Calculated properties

At the OFR2 level, Fe₄IrGa₅ [P4/mmm] (remark: doubtful: it includes the strain energy of another functional's geometry) shows a formation enthalpy of -0.11 eV atom⁻¹.